DFT results

Ga-Zn-O in the amorphous phase (Ga:Zn at. ratio 5:1), Ga atom (with a share of the trapped electrons; neighbours O at 1.86, 1.88 and 1.98 Å; nearest metal Ga at 2.38 Å; 1.7 Å from the defect) at an O vacancy with one H 3.9 Å away (charge -1; as H on metal; the missing O was bonded to 2 Ga and 2 Zn; the metals nearest to the vacant site are Ga at 1.4 Å, Ga at 1.7 Å, Ga at 2.1 Å, Ga at 3.0 Å and Ga at 3.6 Å)
functional: LAK on r2SCAN geometries
remark: such values missed their lab check; a learned potential made the glass; metals trap two of the electrons
nuclear quadrupole coupling constant C_Q of ⁷¹Ga: -29.7 MHz
EFG asymmetry parameter η: 0.70